Simulation summary

Calculations on Ag$_{\mathrm{Hf}}$ in HZO in No. 2 (alloy with ordered site occupancies) with r2SCAN yield a nearest-neighbour Ag–O distance, charge state +1 of 1.98 angstrom, a silver displacement from the lattice site in the +1 charge state of 0.62 angstrom, a nearest-neighbour Ag–O distance, charge state -3 of 2.25 angstrom and a silver displacement from the lattice site in the -3 charge state of 0.11 angstrom.

With r2SCAN, we obtain for Ag$_{\mathrm{Si}}$ in quartz (silica) in No. 154 a nearest-neighbour Ag–O distance, charge state +3 of 1.92 angstrom and a silver displacement from the lattice site in the +3 charge state of 1.88 angstrom.

Calculations on Ag$_{\mathrm{i}}$ in MgZnO$_{2}$ in No. 26 (alloy with ordered site occupancies) with DD-RSH-CAM (remark: this charge state isn't settled) yield a nearest-neighbour Ag–O distance, charge state +3 of 2.13 angstrom, a nearest-neighbour Ag–O distance, charge state +2 of 1.96 angstrom, a nearest-neighbour Ag–O distance, charge state +1 of 2.14 angstrom and a nearest-neighbour Ag–O distance, charge state 0 of 2.18 angstrom.

With DD-RSH-CAM, we obtain for Ag$_{\mathrm{i}}$ in cubic scandium oxide (remark: the guest may have taken a host atom's site) a nearest-neighbour Ag–O distance, charge state -1 of 2.21 angstrom.